Au6 Mg1 Sc5 [Immm]
functional: r2SCAN+rVV10
density: 10.48 g/cm³
energy above competing phases: 5 meV/atom
cohesive energy: 4.63 eV/atom
states at Fermi level: 0.53 per eV per atom

As1 Cr1 Na1 O5 [C2/c]
functional: r2SCAN
density: 4.21 g/cm³
energy above competing phases: 3 meV/atom
cohesive energy: 4.57 eV/atom
states at Fermi level: 0.08 per eV per atom

As1 Cl2 Er2 [P-3m1]
functional: r2SCAN+rVV10
density: 6.48 g/cm³
energy above competing phases: -17 meV/atom
states at Fermi level: 0.23 per eV per atom

Fe3 Hf2 Ir1 [P63/mmc]
functional: r2SCAN
density: 13.36 g/cm³
energy above competing phases: 38 meV/atom
cohesive energy: 6.08 eV/atom
states at Fermi level: 0.53 per eV per atom